Calculated properties

## Hf4InC2As (space group P-6m2)
r²SCAN results
formation energy: -0.98 eV/atom